Q: What does r2SCAN give for SrRhGeN in P4/nmm?
A: The unscreened Drude plasma energy is 1.97 eV, the lowest of the three principal unscreened plasma energies is 1.19 eV, the lowest plasmon energy ħω_pl is 12.74 eV, the onset of interband transitions is 0.31 eV, the opaque-surface solar absorptance α_sol is 58 % and the luminous transmittance of a 10 nm thick film is 40 %.

Q: What does HSE06 give for SrYMn2O6 in Pmn21?
A: The maximum absolute site-projected moment within Mn spheres is 3.14 μ_B.

Task: estimate the r2SCAN+rVV10 result for C22H27CoO6Ti in P1.
Answer: electron effective mass along a direction 9° from [100] 28 mₑ

Q: What does r2SCAN+rVV10 give for KNaPaTe3 in P21/m?
A: The Pa-projected spin moment magnitude from a calculation with spin-orbit coupling is 0.94 μ_B.